Calculated properties

formula; symmetry; method; remark; lowest Γ-point phonon frequency excluding acoustic modes (imaginary reported as negative) [cm-1]
Sc₅Ag₄Li; P4/mmm; MACE-MPA-0 (machine-learned potential); -; 47.19
Pd3CoPtNi5; Pm; EAM (force field); -; 67.03
ZrSnMoO₆; Cm; PET-OMat-S (machine-learned potential); doubtful: it relaxed to a cell whose proportions differ from the given one's by over 8%; 103.1
Ag₃TaSSe₃; R3m; DFT-PBEsol; -; 43.27